First-principles data

Formula, System, Method, Remark, Isotropic hyperfine coupling A_iso of the ⁷³Ge nucleus [MHz], b(⁷³Ge) (hyperfine tensor with A∥ = a + 2b) [MHz]
diamond-cubic germanium, "S_Ge–V_Ge complex, at the measured lattice, charge -1, spin 1/2, about Cs symmetry, nucleus: Ge with 4 Ge at 2.46 to 2.53 Å, 2.53 Å from the atom with the most spin, mean of 2 alike", r2SCAN on HSE06 geometries, probably depends on the cell's size; sensitive to the k-mesh; the isotropic part lacks core polarization, -28.2, -3.40